[Boltzmann equation in the hybrid HSE06] GaAl4Sb5 in Imm2, temperature: 300: mean lattice thermal conductivity at 300 K by the Boltzmann equation in HSE06 = 38.72 W/(m K), lattice thermal conductivity in its worst direction at 300 K by the Boltzmann equation in HSE06 = 33.51 W/(m K), ratio of the best direction's lattice thermal conductivity to the worst's at 300 K by the Boltzmann equation in HSE06 = 1.32, mean width of the phonons, as a share of their frequency, at 300 K by the Boltzmann equation in HSE06 = 0.29 %, share of the lattice thermal conductivity that is tunnelling between modes at 300 K by the Boltzmann equation in HSE06 = 0.45 %
[Boltzmann equation in the hybrid HSE06] orthorhombic Ga2GeO5 in Pnnm, orthorhombic, temperature: 300: mean lattice thermal conductivity at 300 K by the Boltzmann equation in HSE06 = 4.29 W/(m K), lattice thermal conductivity in its worst direction at 300 K by the Boltzmann equation in HSE06 = 3.13 W/(m K), ratio of the best direction's lattice thermal conductivity to the worst's at 300 K by the Boltzmann equation in HSE06 = 1.73, mean width of the phonons, as a share of their frequency, at 300 K by the Boltzmann equation in HSE06 = 3.20 %, share of the lattice thermal conductivity that is tunnelling between modes at 300 K by the Boltzmann equation in HSE06 = 13.00 %